Computed values

methylated a-SiO2 representing SiOCH, with surface densities of 2.8 nm⁻² for Si-CH3 and 1.4 nm⁻² for OH, reaction O-H* + RuO4 → O-RuO3(OH)*, 1.45 nm² supercell, gas pressure 10 Pa
functional: transition-state theory on optB88-vdW//r2SCAN+rVV10
remark: r2SCAN+rVV10 missed its lab check on sticking probabilities; a lower, reacted state exists; one patch of a glass that a learned potential made; the product can fall back, so it assumes a further step that takes 1 s; the slab may have a lower form; with estimated vibrations
log10 of the net rate per site in s⁻¹ at 150 °C, for this reaction in the absence of competing ones: -20.4
log10 of the net rate per site in s⁻¹ at 250 °C, for this reaction in the absence of competing ones: -19.0
log10 of the net rate per site in s⁻¹ at 350 °C, for this reaction in the absence of competing ones: -18.0
log10 of the net rate per site in s⁻¹ at 450 °C, for this reaction in the absence of competing ones: -17.3